First-principles data

According to r2SCAN, the In4GeSe4 (111) surface (space group Pa-3) has a work function of 5.5 eV.
At the r2SCAN level, Y2AuAl (space group Fm-3m) shows an incompressibility of 78 GPa.
At the r2SCAN, at 300 K with vibrations level, YNi2Ga5 (space group Immm) shows a r2SCAN volume at 300 K including vibrational effects of 16.19 Å3/atom.
According to r2SCAN with the coupling to phonons, HfZr3O (space group C2/m) has a γ (r2SCAN) of 7.82 mJ/(mol K²).
At the r2SCAN+rVV10 level, AlBa2LiGe2 (space group Ibam) shows a mean linear thermal expansion coefficient at 300 K within the full quasi-harmonic approximation (r2SCAN) of 17.9 10⁻⁶/K and a degree of cancellation of the positive thermal expansivity contribution by negative-γ phonon modes at T = 300 K (r2SCAN meta-GGA) of 0.00 %.
According to HSE06, K2HgO2 (space group I4/mmm) has a net magnetic moment μ of 0.0 μB per atom.
According to r2SCAN+rVV10, Au2BaS2 (space group I4_1/amd) has a net magnetic moment μ of 0.0 μB per atom.
At the r2SCAN level, Hf4C3N (space group C2/m) shows a line resistivity at 8 nm linewidth and 300 K (square cross-section, r2SCAN) of 30.4 micro-ohm cm.
At the r2SCAN+U level, BaPdS2 (space group Cmcm) shows a net magnetic moment μ of 0.0 μB per atom.
According to r2SCAN+rVV10, InGeBi (space group Pnma) has a heat of formation of 0.2 eV atom⁻¹.
According to r2SCAN, Ni5Si3 (space group P6_3/mcm) has a V/N of 11 Å3/atom.
At the r2SCAN+rVV10 level, Hf3SiO8 (space group I-42m) shows a ρ of 9.13 g/cc, an E_hull (compound itself excluded from the hull) of 49 meV atom⁻¹ and an energy of cohesion of 7.61 eV atom⁻¹.
According to Ziman's formula (on r2SCAN's electron-phonon coupling, with PBEsol's spin-orbit correction), Sc2SbSe (space group Pmmn) has a d ln ρ_e-ph/dT at T = 300 K (r2SCAN, SOC-corrected where applicable) of 0.374 % per K.
At the an optimally tuned hybrid (PBE-based, with a spin-orbit correction) level, NbO(PO4) (space group P4/n) shows a calculated lowest direct band gap minus fundamental band gap from the optimally tuned hybrid of 0.24 eV.
At the HSE06 with spin-orbit coupling where it matters, averaged at 300 K, over all directions level, ZnIn2Te4 (space group I-4) shows a ⟨m_h*⟩ (HSE06) of 0.52 m_0.
According to r2SCAN+rVV10, α-bismuth tantalate has a heat of formation of -2.5 eV atom⁻¹.